First-principles data

orthorhombic Ba2In2O5 (100) grown on cubic InP (100) by r2SCAN+rVV10 → shortest distance across 1.57 Å, interface dipole -1.97 eV
cubic Mg2Si (110) grown on tetragonal Ba2ZnN2 (110) by r2SCAN+rVV10 → work of separation 0.865 J/m², shortest distance across 2.21 Å, interface dipole 1.88 eV